{"compound": "PtGa2", "space_group": "P4/mmm", "method": "DFT (LDA)", "electronic density of states near the Fermi level (within about 0.2 eV) [states/eV per atom]": 0.431, "average electron speed at the Fermi level [10⁵ m/s]": 6.563}
{"compound": "HfAlC2", "space_group": "No. 123", "method": "DFT-PBEsol", "electronic density of states near the Fermi level (within about 0.2 eV) [states/eV per atom]": 0.591, "average electron speed at the Fermi level [10⁵ m/s]": 4.397}
{"compound": "W5Ta", "space_group": "No. 65", "method": "DFT-PBEsol", "electronic density of states near the Fermi level (within about 0.2 eV) [states/eV per atom]": 0.392}
{"compound": "V2O5", "space_group": "I4/mmm", "system": "on the lattice of Ta2O5", "method": "PW91", "electronic density of states near the Fermi level (within about 0.2 eV) [states/eV per atom]": 0.321, "max. atomic spin moment m_s [μ_B]": 0.322}
{"compound": "CoAg2Cu", "space_group": "No. 160", "system": "-2% axial strain in the [0001] direction", "method": "DFT-PBE", "electronic density of states near the Fermi level (within about 0.2 eV) [states/eV per atom]": 0.723, "average electron speed at the Fermi level [10⁵ m/s]": 4.074, "spin polarization near E_F [%]": -58.89, "max. atomic spin moment m_s [μ_B]": 1.742, "strain energy E_s [meV/atom]": 2.931, "tension-positive uniaxial stress [GPa]": -3.112}
{"compound": "PtBi", "space_group": "No. 221", "method": "optB88-vdW", "electronic density of states near the Fermi level (within about 0.2 eV) [states/eV per atom]": 0.454, "Voigt–Reuss–Hill shear modulus [GPa]": 19.25, "Hill-averaged Young's modulus [GPa]": 54.35, "relative energy E_rel (reference: P63/mmc structure) [meV/atom]": 236.3, "Poisson's ratio (Hill)": 0.412, "longitudinal sound speed in the polycrystalline material [km/s]": 2.943}
{"compound": "WReO6", "space_group": "No. 225", "method": "DFT-PBE", "electronic density of states near the Fermi level (within about 0.2 eV) [states/eV per atom]": 0.166}
{"compound": "LiAu3", "space_group": "No. 221", "method": "LDA+SOC", "remark": "doubtful", "electronic density of states near the Fermi level (within about 0.2 eV) [states/eV per atom]": 0.275}
{"compound": "CoNi2Si6", "space_group": "No. 139", "method": "DFT-PBE", "electronic density of states near the Fermi level (within about 0.2 eV) [states/eV per atom]": 0.150}
{"compound": "Au4InAg", "space_group": "No. 146", "method": "DFT-PBEsol", "electronic density of states near the Fermi level (within about 0.2 eV) [states/eV per atom]": 0.303}
{"compound": "LaAu", "space_group": "Cmcm", "system": "+6.75% shear strain between [100] and [001]", "method": "DFT-r2SCAN", "electronic density of states near the Fermi level (within about 0.2 eV) [states/eV per atom]": 0.678, "average electron speed at the Fermi level [10⁵ m/s]": 4.792, "strain energy E_s [meV/atom]": 10.53, "shear stress [GPa]": 1.918}
{"compound": "FeCoNi", "space_group": "No. 156", "system": "under biaxial strain of +1.5% in the (0001) plane", "method": "DFT-PBE", "electronic density of states near the Fermi level (within about 0.2 eV) [states/eV per atom]": 1.278, "average electron speed at the Fermi level [10⁵ m/s]": 2.329, "spin polarization near E_F [%]": -74.88, "max. atomic spin moment m_s [μ_B]": 2.536, "strain energy E_s [meV/atom]": 5.886, "average in-plane stress (σ_xx + σ_yy)/2 (tensile > 0) [GPa]": 5.297}
{"compound": "Hf2NbSe6", "space_group": "No. 71", "method": "DFT-r2SCAN", "electronic density of states near the Fermi level (within about 0.2 eV) [states/eV per atom]": 0.782}
{"compound": "Fe2InP", "space_group": "P21", "system": "-1.6% biaxial strain in the (100) plane", "method": "DFT-PBEsol", "electronic density of states near the Fermi level (within about 0.2 eV) [states/eV per atom]": 0.713, "spin polarization near E_F [%]": -62.39, "max. atomic spin moment m_s [μ_B]": 1.430, "strain energy E_s [meV/atom]": 3.625, "average in-plane stress (σ_xx + σ_yy)/2 (tensile > 0) [GPa]": -2.682}
{"compound": "HfTi3Si3Ge", "space_group": "No. 6", "method": "DFT-r2SCAN", "electronic density of states near the Fermi level (within about 0.2 eV) [states/eV per atom]": 0.273}
{"compound": "IrPt2NiSi4", "space_group": "No. 6", "method": "DFT-PBEsol", "electronic density of states near the Fermi level (within about 0.2 eV) [states/eV per atom]": 0.247}
{"compound": "IrCuAl3", "space_group": "No. 156", "method": "DFT-PBEsol", "electronic density of states near the Fermi level (within about 0.2 eV) [states/eV per atom]": 0.204}
{"compound": "NaAs", "space_group": "No. 123", "method": "revPBE", "electronic density of states near the Fermi level (within about 0.2 eV) [states/eV per atom]": 0.380, "average electron speed at the Fermi level [10⁵ m/s]": 9.518}
{"compound": "HfTa2C3", "space_group": "Immm", "system": "-1.5% biaxial strain in the (001) plane", "method": "LDA+SOC", "electronic density of states near the Fermi level (within about 0.2 eV) [states/eV per atom]": 0.277}
{"compound": "Pt3Cu", "space_group": "Pmmm", "system": "at 2.5 GPa", "method": "DFT-PBE", "electronic density of states near the Fermi level (within about 0.2 eV) [states/eV per atom]": 1.374}
{"compound": "ZrTiSi2", "space_group": "No. 11", "system": "under biaxial strain of +1% in the (100) plane", "method": "WC", "electronic density of states near the Fermi level (within about 0.2 eV) [states/eV per atom]": 0.291}
{"compound": "HfZrN2", "space_group": "No. 187", "system": "-2.25% axial strain in the [1-100] direction", "method": "DFT-PBEsol", "electronic density of states near the Fermi level (within about 0.2 eV) [states/eV per atom]": 0.264, "strain energy E_s [meV/atom]": 8.749, "tension-positive uniaxial stress [GPa]": -10.75}
{"compound": "TiVO4", "space_group": "No. 119", "method": "DFT (LDA)", "electronic density of states near the Fermi level (within about 0.2 eV) [states/eV per atom]": 0.561, "spin polarization near E_F [%]": 86.81, "max. atomic spin moment m_s [μ_B]": 0.691}
{"compound": "Ag3Sb", "space_group": "Pmmn", "system": "+3% biaxial strain in the (010) plane", "method": "DFT (LDA)", "electronic density of states near the Fermi level (within about 0.2 eV) [states/eV per atom]": 0.238}
{"compound": "AuAlTe2", "space_group": "No. 156", "system": "under biaxial strain of -1.2% in the (0001) plane", "method": "DFT-PBE", "electronic density of states near the Fermi level (within about 0.2 eV) [states/eV per atom]": 0.281, "average electron speed at the Fermi level [10⁵ m/s]": 3.186}
{"compound": "Bi2RuLaO6", "space_group": "No. 146", "method": "WC", "electronic density of states near the Fermi level (within about 0.2 eV) [states/eV per atom]": 0.469, "spin polarization near E_F [%]": -93.82, "max. atomic spin moment m_s [μ_B]": 0.731}
{"compound": "RhCo", "space_group": "No. 166", "system": "+1.6% axial strain in the [0001] direction", "method": "DFT-PBEsol", "electronic density of states near the Fermi level (within about 0.2 eV) [states/eV per atom]": 1.504, "average electron speed at the Fermi level [10⁵ m/s]": 3.544, "spin polarization near E_F [%]": -20.34, "max. atomic spin moment m_s [μ_B]": 1.766, "strain energy E_s [meV/atom]": 3.495, "tension-positive uniaxial stress [GPa]": 6.107}
{"compound": "Zr2InB", "space_group": "No. 194", "system": "[11-20]–[1-100] shear strain: +1.5%", "method": "DFT-PBEsol", "electronic density of states near the Fermi level (within about 0.2 eV) [states/eV per atom]": 0.719, "strain energy E_s [meV/atom]": 0.847, "shear stress [GPa]": 0.926}
{"compound": "ZrW2VSi4", "space_group": "No. 25", "system": "under 4 GPa", "method": "DFT (LDA)", "electronic density of states near the Fermi level (within about 0.2 eV) [states/eV per atom]": 0.522}
{"compound": "AgZn", "space_group": "Pm-3m", "system": "on the lattice of AgCd", "method": "revPBE", "electronic density of states near the Fermi level (within about 0.2 eV) [states/eV per atom]": 0.289, "average electron speed at the Fermi level [10⁵ m/s]": 13.98}
{"compound": "TiNbN2", "space_group": "No. 187", "system": "under 4 GPa", "method": "DFT (LDA)", "electronic density of states near the Fermi level (within about 0.2 eV) [states/eV per atom]": 0.437, "average electron speed at the Fermi level [10⁵ m/s]": 3.872}
{"compound": "W3MoN4", "space_group": "P3m1", "method": "DFT-PBE", "electronic density of states near the Fermi level (within about 0.2 eV) [states/eV per atom]": 0.660}